DFT results

formula, space group, functional, remark, result
Sn3Te2I2, C2/m, r2SCAN, -, hole mass (harmonic mean over directions) 0.150 m_e
Ca2PdSe, R-3m, LMBJ, doubtful, hole mass (harmonic mean over directions) 1.468 m_e
PbCd3S4, I-42m, LAK, -, hole mass (harmonic mean over directions) 1.119 m_e
CsGeH3, R3m, vdW-DF-cx, -, hole mass (harmonic mean over directions) 0.387 m_e
RbH2I, Pmmn, EV93, -, hole mass (harmonic mean over directions) 1.678 m_e
NaAu2AlF6, R-3, HSE06, doubtful, hole mass (harmonic mean over directions) 4.415 m_e
BeHg2Se2Te, Imm2, MGGAC, -, hole mass (harmonic mean over directions) 0.254 m_e
Sr2Ca2Mg2P2BiSb, Cm, r2SCAN, -, hole mass (harmonic mean over directions) 0.414 m_e; highest zone-centre vibration of the computed cell 304.1 cm⁻¹; energy of mixing from SrCaMgPSb and SrCaMgPBi in the Cmc21 structure 0.727 meV/atom
Zn4SSe2Te, Cm, PBEsol, -, hole mass (harmonic mean over directions) 0.240 m_e; shear modulus (Hill average) 28.64 GPa; Young's modulus (Hill average) 74.67 GPa; Poisson's ratio (Hill average) 0.304; longitudinal speed of sound in a polycrystal 4.389 km/s; transverse speed of sound in a polycrystal 2.330 km/s
Mg2TiGeO6, C2/m, SCAN+rVV10, -, hole mass (harmonic mean over directions) 1.007 m_e
AgCaAsS4, I-4, mBJ, -, hole mass (harmonic mean over directions) 2.669 m_e
LaCu2BiO2S2, P4mm, HSE06, doubtful, hole mass (harmonic mean over directions) 1.406 m_e
YScAl2N4, R3m, r2SCAN, -, hole mass (harmonic mean over directions) 0.431 m_e
BaPBiO6, P312, AM05, doubtful, hole mass (harmonic mean over directions) 5.222 m_e
Rb4Sr4AsPBi2, I4mm, optB88-vdW, doubtful, hole mass (harmonic mean over directions) 0.815 m_e
Na2CaSnCl6, R3, r2SCAN+rVV10, -, hole mass (harmonic mean over directions) 3.562 m_e